First-principles data

crystal & system & theory & remark & result \\
\hline
bare α-Al2O3(1-102) & Cl atom (bonded to Si, and to Al of the surface) of intact adsorbed SiMe3Cl, coverage 0.82 per nm² & r2SCAN ΔSCF on r2SCAN+rVV10 geometries & not checked against measurements; at best metastable, as a reacted form is lower & Cl 2p3/2 binding energy minus that of Cl bonded to Si in gaseous SiMe3Cl 0.23 eV; initial-state part of the Cl 2p3/2 shift (relative to Cl bonded to Si in gaseous SiMe3Cl) 1.36 eV; final-state (screening) part of the Cl 2p3/2 shift (relative to Cl bonded to Si in gaseous SiMe3Cl) -1.13 eV \\
bare monoclinic ZrO2(-111) & Cl atom (bonded to Al, and to Zr of the surface) of intact adsorbed AlMe2Cl, coverage 0.75 per nm² & HSE06 ΔSCF on r2SCAN+rVV10 geometries & not checked against measurements & core-level Cl 2p3/2 binding-energy shift relative to Cl bonded to Al in gaseous AlMe2Cl -1.24 eV \\
hydroxylated monoclinic HfO2 (-111) facet with 2.3 terminal OH and 2.3 μ-OH groups per nm² & Cl atom (bonded to Si, and to Hf of the surface) of intact adsorbed SiCl2, surface coverage 0.76 nm⁻² & r2SCAN ΔSCF on r2SCAN+rVV10 geometries & not checked against measurements; at best metastable, as a reacted form is lower & Cl 2p3/2 XPS chemical shift referenced to the Cl atom bonded to Si in the free SiCl2 molecule -2.55 eV; ΔBE_initial(Cl 2p3/2) vs. Cl bonded to Si in SiCl2(g) -1.06 eV; final-state component ΔE_final of the Cl 2p3/2 shift from Cl bonded to Si in SiCl2 gas -1.49 eV \\
bare β-Si3N4 (10-10) surface & Cl atom (bonded to Si of the surface) of reacted HCl (split into Cl (on Si) and H (on N)), surface coverage 0.76 nm⁻² & r2SCAN ΔSCF on r2SCAN+rVV10 geometries & not checked against measurements; other products may be lower & Cl 2p3/2 XPS chemical shift referenced to the Cl atom bonded to H in the free HCl molecule -1.94 eV; ΔBE_initial(Cl 2p3/2) vs. Cl bonded to H in HCl(g) 0.22 eV; final-state component ΔE_final of the Cl 2p3/2 shift from Cl bonded to H in HCl gas -2.16 eV \\